The (100) surface of RuIn3 (Pnma) (10.9 Å film) was studied in r2SCAN, where its density of states within about 0.2 eV of the Fermi level equals 0.497 states/eV per atom.

Pu2Ni2In (P4/mbm) was studied in PBEsol (remark: not the ground state), where its density of states within about 0.2 eV of the Fermi level equals 3.254 states/eV per atom, its spin polarisation near the Fermi level equals 82.50 % and its largest spin moment on one atom equals 4.642 μB.

The (001) surface of LaIrZn (Pnma) (12.3 Å film) was studied in r²SCAN+SOC, where its density of states within about 0.2 eV of the Fermi level equals 0.450 states/eV per atom.

The (001) surface of NaCl-type thulium monosulfide (5.5 Å film) was studied in r2SCAN (remark: doubtful: the average over energy may be far from the value at the Fermi level itself, and can even change the other way), where its density of states within about 0.2 eV of the Fermi level equals 2.796 states/eV per atom.

Within HSE06, the (100) surface of TiSiNbGe3 (C2) (8.6 Å film) is found to have a density of states within about 0.2 eV of the Fermi level of 0.418 states/eV per atom.

A (110)-oriented film of ordered PdIn0.5Al0.5 (about 9 Å thick, with Hf for the outermost Al) was studied in r2SCAN, where its density of states within about 0.2 eV of the Fermi level equals 0.559 states/eV per atom.

Ir7Rh2 (P-31m) was studied in r²SCAN+D3(BJ)+SOC, where its density of states within about 0.2 eV of the Fermi level equals 0.962 states/eV per atom.

Ni6SnTe2 (I4mm) was studied in r²SCAN+SOC, where its density of states within about 0.2 eV of the Fermi level equals 0.603 states/eV per atom.

The (10-10) surface of Hf3Ti2In3 (P63/mcm) (14.2 Å film) was studied in HSE12s, where its density of states within about 0.2 eV of the Fermi level equals 0.952 states/eV per atom.

The (11-20) surface of Ni2CuAl4 (R3m) (5.5 Å film) was studied in HSE06 (remark: doubtful: the k-mesh, or the interpolation on it, may be too coarse), where its density of states within about 0.2 eV of the Fermi level equals 0.344 states/eV per atom.

The (110) surface of Sc5As4Se (I4/m) (18.1 Å film) was studied in r²SCAN+D3(BJ)-ATM, where its density of states within about 0.2 eV of the Fermi level equals 0.235 states/eV per atom.

Within r2SCAN, the (010) surface of ordered Hf0.5Ti0.5MoN2 (C2/m) (5.8 Å film) is found to have a density of states within about 0.2 eV of the Fermi level of 0.400 states/eV per atom.